| Compound | Symmetry | Case | Method | Result |
|---|---|---|---|---|
| HfTc4C5 | P63/mmc, no. 194 | - | DFT (r2SCAN) | theoretical density 10.15 g/cc; energy above the lowest-energy combination of other phases 245 meV atom⁻¹; cohesion energy 6.97 eV/atom; density of states at the Fermi energy 0.39 per eV per atom |
| Sc3CoAs2 | Pnma, no. 62 | (201) face, no spin | DFT (r2SCAN) | work function Φ 3.57 eV |
| U4Co4GaAl | P2/m | - | DFT (r2SCAN) | heat of formation -0.27 eV/atom |
| BaCr2SnS5 | P-1, no. 2 | - | DFT (r2SCAN) | theoretical density 3.80 g/cc; energy above the lowest-energy combination of other phases 29 meV atom⁻¹; cohesion energy 4.24 eV/atom |